* Ga-Zn-O in the amorphous phase (Ga:Zn at. ratio 5:1), Ga atom (bonded to 4 O; 3.57 Å from the defect) at an O vacancy (charge +2; the missing O was bonded to 3 Ga; nearest metals Ga at 1.8 Å, Ga at 1.9 Å, Ga at 2.6 Å, Ga at 3.2 Å and Ga at 3.3 Å): LAK on r2SCAN geometries (remark: such values missed their lab check; a learned potential made the glass; includes a lasting rearrangement of the glass) ⁷¹Ga QCC (C_Q) 18.5 MHz